We ran DFT-r2SCAN on a (21-31) slab of rhombohedral ZrTiMn₄ [R3m] and found that its surface energy per unit area is 2.04 J/m².
We ran DFT-r2SCAN on Co2NiPt [Cmcm] and found that its average volume per atom is 12.0 A^3/atom.
When hexagonal Co₂TiIn [P6₃/mmc] is calculated with DFT-r2SCAN, the bulk modulus B0 is 137 GPa.
We ran DFT-r2SCAN on triclinic Nb₂MoO₆ [P-1] and found that its magnetic moment is 0.00 Bohr magnetons per atom.
When rhombohedral ZnSeF₆ [R-3] is calculated with r2SCAN+rVV10, the average volume per atom is 13.8 A^3/atom.
We ran DFT-r2SCAN on orthorhombic YPdRuO₅ [Pbam] and found that its E_form is -1.82 eV per atom.
We ran DFT-r2SCAN on tetragonal ZrNiAs₂ [I-42d] and found that its magnetic moment is 0.00 Bohr magnetons per atom.
When the (311) surface of Sc2FeRh [Fm-3m] is calculated with DFT-r2SCAN, the surface energy per unit area is 1.62 J/m².